Computed values

Within r2SCAN, Ti2Ta2VB6 (space group Cmmm) is found to have a colour parameter L* of 75, an a* value of 2, a CIELAB b* (+ yellow, − blue) of 3 and a C* of 4.
Within r2SCAN, AgIr$_{4}$La$_{6}$ (space group Cmcm) is found to have a minimum La–Ir interatomic distance of 2.72 Å and a minimum La–Ag interatomic distance of 3.24 Å.
Within r2SCAN, YRuB2 (space group Pnma) is found to have an interband imaginary permittivity ε″ at 0.5 eV of 43, an interband imaginary permittivity ε″ at 0.75 eV of 21, an interband imaginary permittivity ε″ at 1 eV of 18, an interband imaginary permittivity ε″ at 1.25 eV of 19, an interband imaginary permittivity ε″ at 1.5 eV of 24 and an interband imaginary permittivity ε″ at 2 eV of 23.
ZnAg$_{11}$Sr (space group C2/m) was studied in r2SCAN, where its volume-normalized absorption cross section of a small nanosphere in water (400–700 nm) equals 32 μm²/μm³ and its volume-normalized absorption cross section of a small nanosphere in water (700–1350 nm) equals 1.9 μm²/μm³.
Bi$_{2}$In$_{3}$ (space group C2/c) was studied in r2SCAN+rVV10, where its Fermi-level DOS including spin-orbit effects equals 0.41 per eV per atom.
Within r2SCAN, GaCrVN (space group P$\bar{3}$m1) is found to have a DOS at the Fermi level of 0.59 per eV per atom.
Within r2SCAN+U, BaCo4Sb2O12 (space group I4/m) is found to have a theoretical band gap of 2.4 eV.
Within r2SCAN+U+rVV10, TiInMgCl$_{6}$ (space group Cc) is found to have an enthalpy of formation of -1.8 eV per atom.
Within r2SCAN, double perovskite BiYSr$_{2}$O$_{6}$ is found to have a m$_{e}$* (9° from c*) of 0.62 mₑ, an electron effective mass along b of 0.64 mₑ and a m$_{e}$* (9° from [100]) of 0.76 mₑ.
Within r2SCAN, In$_{3}$PtLa$_{2}$ (space group P6$_{3}$/mmc) is found to have a Fermi-level DOS including spin-orbit effects of 0.49 per eV per atom.
Within r2SCAN, Pu$_{2}$Ac$_{2}$O$_{7}$ (space group Fd$\bar{3}$m) is found to have an enthalpy of formation of -3.6 eV per atom.
Within r2SCAN, CuAu$_{2}$Ge (space group P4/mmm) is found to have a cell volume per atom of 16 Å3/atom.